Crystal; Theory; Remark; Bond dissociation energy at 0 K [eV]
gas-phase dissociation BMe(NH3) → B(NH3) + CH3; CCSD(T)//ωB97X-D3(BJ); not checked against measurements; 3.68
reaction RhBr(CO)2(g) → Rh(CO)2(g) + Br(g); CCSD(T)//ωB97X-D3(BJ); not checked against measurements; 3.25